DFT results

BaSrTe2 (P4/mmm), (110) surface, 13.6 Å film / MS0 / surface energy σ: 0.27 J m-2
Rb2LiIrH6 (P-3m1) / DFT-LDA (remark: doubtful: it includes the strain energy of another functional's geometry) / formation energy per atom: -0.64 eV per atom
AlB2-type ScB2 (P6/mmm), (10-11) surface plane, slab thickness = 12.8 Å / r2SCAN meta-GGA / mean nearest-neighbour distance: 2.004 Å / slab thickness between the outermost nuclei: 11.04 Å / smallest interatomic separation: 1.735 Å
Co4WTa (P63mc), (10-10) surface plane, slab thickness = 12.1 Å / HSE06 hybrid DFT / vacuum work function: 4.33 eV